Calculations on Os₂SiGe (#4) with WC yield a lowest photon energy hν with α ≥ 10 μm⁻¹ of 1.004 eV, a R(589 nm) of 46.07 %, a refractive index at 589 nm of 4.514, an absorption index k at 589 nm of 1.754, a refractive index at 193 nm of 2.983 and an absorption index k at 193 nm of 2.839.